tetragonal KCuO (I4/mmm, No. 139), +1.5% biaxial strain in the (001) plane; DFT-PBEsol; lowest ω_opt(Γ) (< 0 if imaginary): 62.37 cm^-1
Mg2HgZnTe4 (Pmm2); DFT-r2SCAN; lowest ω_opt(Γ) (< 0 if imaginary): 26.09 cm^-1; one-third of the trace of the high-frequency dielectric tensor: 7.057; long-wavelength index of refraction (isotropic average): 2.656
triclinic PtS2Cl6 (P-1, No. 2); HSE06+D3(BJ); lowest ω_opt(Γ) (< 0 if imaginary): 54.35 cm^-1
orthorhombic Ba2TiOS3 (Immm, No. 71); DFT-HSE06; lowest ω_opt(Γ) (< 0 if imaginary): -462.3 cm^-1
trigonal Pb2GeSn (P3m1, No. 156), -0.8% biaxial strain in the (0001) plane; DFT-PBEsol; lowest ω_opt(Γ) (< 0 if imaginary): 17.92 cm^-1
cubic NaCdIrH6 (F-43m, No. 216); DFT-PBEsol; lowest ω_opt(Γ) (< 0 if imaginary): 68.82 cm^-1
monoclinic NaCrTiS4 (Cm, No. 8), at 5 GPa; DFT-r2SCAN; lowest ω_opt(Γ) (< 0 if imaginary): 57.98 cm^-1
hexagonal LaAgCuAl3 (P-6m2, No. 187); DFT-PBEsol; lowest ω_opt(Γ) (< 0 if imaginary): 109.8 cm^-1; ρab (phonon-limited, 300 K): 19.11 μΩ·cm; phonon-limited electrical resistivity ρc at room temperature: 18.57 μΩ·cm; λe-ph: 0.307; electron mean free path λ (300 K): 10.10 nm
tetragonal Cr4Ga (I4/m, No. 87); MACE-MPA-0 (machine-learned potential); lowest ω_opt(Γ) (< 0 if imaginary): 173.8 cm^-1
trigonal InAl3As3Bi (P3m1, No. 156); BEEF-vdW; lowest ω_opt(Γ) (< 0 if imaginary): 34.11 cm^-1
SnSiGe2 (Pm), -1% uniaxial strain along [010]; DFT-r2SCAN; lowest ω_opt(Γ) (< 0 if imaginary): 49.13 cm^-1
tetragonal Sc3ZnAl2 (P4/mmm, No. 123); MACE-MPA-0 (machine-learned potential); lowest ω_opt(Γ) (< 0 if imaginary): 115.3 cm^-1
Ga3Al2As4Sb (R3m); DFT-r2SCAN; lowest ω_opt(Γ) (< 0 if imaginary): 40.98 cm^-1
tetragonal WAg2Cu (P4/mmm, No. 123); DFT-PBEsol; lowest ω_opt(Γ) (< 0 if imaginary): 92.62 cm^-1
tetragonal CuAlSe2 (P42/m, No. 84), +0.75% biaxial strain in the (001) plane; DFT-HSE06; lowest ω_opt(Γ) (< 0 if imaginary): 56.42 cm^-1
monoclinic In2PAs (P21/m, No. 11); GAM; lowest ω_opt(Γ) (< 0 if imaginary): 43.07 cm^-1
cubic V2WMo (Fm-3m, No. 225), at 1.5 GPa; DFT-HSE06; lowest ω_opt(Γ) (< 0 if imaginary): 186.7 cm^-1
cubic TaNb3C4 (Pm-3m, No. 221); DFT-PBEsol; lowest ω_opt(Γ) (< 0 if imaginary): 171.4 cm^-1
orthorhombic Ge3Pb2C3 (Fmm2, No. 42); DFT-r2SCAN; lowest ω_opt(Γ) (< 0 if imaginary): 78.46 cm^-1
Ti2PdSi2 (Immm); PET-OMAD-S (machine-learned potential); lowest ω_opt(Γ) (< 0 if imaginary): 127.3 cm^-1
hexagonal Sn2Se (P63/mmc, No. 194); DFT-r2SCAN; lowest ω_opt(Γ) (< 0 if imaginary): -92.05 cm^-1
tetragonal VGe2 (I4/mmm, No. 139); AM05; lowest ω_opt(Γ) (< 0 if imaginary): 175.8 cm^-1
rhombohedral In4LiI5 (R-3m, No. 166); PET-OMat-S (machine-learned potential); lowest ω_opt(Γ) (< 0 if imaginary): 22.51 cm^-1
HgPb2I4 (C2/m); DFT-PBEsol; lowest ω_opt(Γ) (< 0 if imaginary): 18.19 cm^-1; one-third of the trace of the high-frequency dielectric tensor: 5.361; long-wavelength index of refraction (isotropic average): 2.315